Simulation summary

- LiCaH3 (lithium calcium hydride) [R-3c]: G0W0 from HSE06 smallest direct quasiparticle gap from G0W0 on top of HSE06 4.75 eV, minimum direct gap minus fundamental gap (G0W0 on HSE06) 0.03 eV
- KIO [Cmcm]: G0W0 from HSE06 smallest direct quasiparticle gap from G0W0 on top of HSE06 3.85 eV, minimum direct gap minus fundamental gap (G0W0 on HSE06) 0.30 eV